Calculations on NbPt7 (space group Fm-3m) with GFN1-xTB (tight binding) yield a G<sub>Hill</sub> of 16.99 GPa, a Young's modulus (Voigt–Reuss–Hill average) of 49.39 GPa, a stiffness matrix element C11 of 202.4 GPa, a stiffness matrix element C12 of 163.3 GPa, a stiffness matrix element C44 of 15.46 GPa and a Poisson's ratio (Voigt–Reuss–Hill average) of 0.453.